Calculated properties

Compound, Space group, Theory, Result
Rb3La2PaSe6, C2/m, r2SCAN+rVV10, volume 32.8 Å³ per atom
Rb2BeMnS4, Fddd, r2SCAN+rVV10 shifted to the HSE06 gap, refractive index at 589 nm (along a) 2.93; refractive index at 589 nm (along b) 1.82; refractive index at 589 nm (along c) 1.73
C3H6N8Na2O4, #2, r2SCAN+rVV10 shifted to the HSE06 gap, refractive index at long wavelengths 1.66; electronic permittivity 2.77; refractive index at 589 nm 1.70; birefringence at long wavelengths 0.354; birefringence at 589 nm 0.395; Abbe number 26
CaHfTeO6, #163, r2SCAN, field gradient Vzz (Ca) -0.063 ×10²¹ V/m²; field gradient's asymmetry (Ca) 0.00; quadrupole coupling size (Ca) 0.062 MHz; highest NQR line (Ca) 0.013 MHz; field gradient Vzz (Hf) 21.9 ×10²¹ V/m²; field gradient's asymmetry (Hf) 0.00
Mg6IrBi2, #71, r2SCAN+rVV10, mean interband ε2 from 800 to 2500 nm 17
ZrRuGa, #189, r2SCAN, states at the Fermi level per eV per atom of its element (Zr 4d) 0.44; states at the Fermi level per eV per atom of its element (Ru 4d) 0.21; states at the Fermi level per eV per atom of its element (Ga 4s) 0.013; states at the Fermi level per eV per atom of its element (Ga 4p) 0.11
TcSi, P213, r2SCAN, reflectance (450 nm) 47 %; reflectance (550 nm) 51 %; reflectance (633 nm) 49 %; reflectance (650 nm) 50 %
Cs3K2YF9, #164, r2SCAN, spin polarisation of current -100 %
MgRh2Sb, Fm-3m, r2SCAN, site moments (Rh) 0.39 μB; site moments (Sb) 0.04 μB
Ir2Ge5, #15, r2SCAN, colour CIELAB (L*) 73; colour CIELAB (a*) 2; colour CIELAB (b*) -2; colour CIELAB (C*) 3
RbK3Np2Te6, #12, r2SCAN+rVV10 shifted to the HSE06 gap, refractive index at 589 nm (at 4° from c) 2.45; refractive index at 589 nm (at 24° from a) 2.80; refractive index at 589 nm (at 17° from b) 2.97
LaAgZn2, #216, r2SCAN, unscreened plasma energy of free electrons 3.86 eV; lowest plasmon 12.24 eV; plasmonic quality −ε1/ε2 at 633 nm 0.86; sunlight absorbed by an opaque piece 37 %; daylight through a 10 nm film 32 %; mean interband ε2 from 800 to 2500 nm 39
Hf4C2AsTe, P-6m2, r2SCAN, field gradient Vzz (Te) 14.2 ×10²¹ V/m²; field gradient's asymmetry (Te) 0.00
TlMnAcBr6, #163, r2SCAN+U+rVV10, nearest neighbours (Mn–Br) 2.71 Å; nearest neighbours (Ac–Br) 3.04 Å; nearest neighbours (Tl–Br) 3.26 Å
Y4MgTe5, #87, r2SCAN+rVV10, volume 28.4 Å³ per atom
Ca2Ni3CuP4, #115, r2SCAN, permittivity at 633 nm (ε1) -4.9; permittivity at 633 nm (ε2) 10
RbAgHfTe3, #11, r2SCAN+rVV10, shear modulus 13.8 GPa; Young's modulus 35.5 GPa; Poisson ratio 0.29; density 6.57 g/cm³; hydrostatic bulk modulus 25.4 GPa; universal anisotropy index 3.5
Cs2CuNi3F12, #166, r2SCAN+U, nearest neighbours (Cu–F) 1.89 Å; nearest neighbours (Ni–F) 1.92 Å; nearest neighbours (Cs–F) 3.12 Å
Y2In2Ga, C2/m, r2SCAN, plasma frequency 3.05 eV; rms Fermi velocity 3.80 ×10⁵ m/s; resistivity times mean free path 21.4 ×10⁻¹⁶ Ω m²; lowest plasma frequency 2.79 eV; highest plasma frequency 3.50 eV; resistivity times mean free path along best axis 15.7 ×10⁻¹⁶ Ω m²
HP-LaPdSn, -, r2SCAN, "electrons per atom (filled shells, Sn 5s) 1.4; band centre from the Fermi level (filled shells, Sn 5s) -7.63 eV; electrons per atom (filled shells, Sn 5p) 2.7; band centre from the Fermi level (filled shells, Sn 5p) -2.66 eV"
manganostibite (Mn7SbO8(AsO4)), -, r2SCAN+U, mean Bader charge (Mn) 1.52 e; mean Bader charge (Sb) 3.02 e; mean Bader charge (As) 2.79 e; mean Bader charge (O) -1.37 e
LaRhBr, R-3m, r2SCAN+rVV10, "electrons per atom (filled shells, La 5d) 1.8; band centre from the Fermi level (filled shells, La 5d) -2.82 eV; electrons per atom (filled shells, La 4f) 0.2; band centre from the Fermi level (filled shells, La 4f) -2.03 eV; electrons per atom (filled shells, Rh 4d) 8.3; band centre from the Fermi level (filled shells, Rh 4d) -2.24 eV"
CsAg3Se2, #164, r2SCAN+rVV10, electron density of states mass 0.66 m_e; effective density of conduction states at 300 K 1.4e+19 per cm³; distance to the next conduction band 0.17 eV; hole mass 0.67 m_e; hole density of states mass 1.1 m_e; effective density of valence states at 300 K 2.8e+19 per cm³
La8RhAl2, #71, r2SCAN, "electrons per atom (filled shells, La 5d) 2.3; band centre from the Fermi level (filled shells, La 5d) -1.33 eV; electrons per atom (filled shells, La 4f) 0.1; band centre from the Fermi level (filled shells, La 4f) -1.07 eV; electrons per atom (filled shells, Rh 4d) 8.2; band centre from the Fermi level (filled shells, Rh 4d) -2.71 eV"